MgPt2Al, film, in (001) orientation,, about 10 Å thick (on the ordered crystal's own axes), with Cd for the outermost Mg | WC (remark: doubtful) | density of states within about 0.2 eV of the Fermi level: 0.406 states/eV per atom
L10 CoNi [P4/mmm], (110) surface, 6.9 Å film | DFT (LDA) | density of states within about 0.2 eV of the Fermi level: 1.380 states/eV per atom | spin polarisation near the Fermi level: -73.05 % | largest spin moment on one atom: 1.818 μB